| crystal | space group | case | theory | ⟨ε_∞⟩ | zero-frequency electronic refractive index (directional average) |
|---|---|---|---|---|---|
| KTlCu4Nb2S8 | Pm, #6 | +1% biaxial strain in the (100) plane | PBEsol | 6.347 | 2.519 |